Calculated properties

When Cs3CeF6 (Fm-3m) is calculated with r²SCAN+U, the distance between the nearest cerium and fluorine atoms is 2.29 Å and the distance between the nearest cesium and fluorine atoms is 2.80 Å.

We ran r²SCAN on NiCa₂Si₂ (C2/m, #12) and found that its distance between the nearest nickel and silicon atoms is 2.31 Å and its distance between the nearest calcium and silicon atoms is 2.93 Å.